According to rev-vdW-DF2, MoCl5 adsorbed on Mo(321) precovered with 16.2 B per nm² (1.11 nm² cell) (remark: it may split as it lands; the search may have missed a lower arrangement of the layer) has a shortest bond from adsorbate Mo to surface B of 2.19 Å, a shortest bond from adsorbate Mo to surface Mo of 3.04 Å, a shortest bond from adsorbate Cl to surface Mo of 2.45 Å, a shortest bond from adsorbate Cl to surface B of 1.91 Å and a longest Mo-Cl bond length within the adsorbate of 2.71 Å.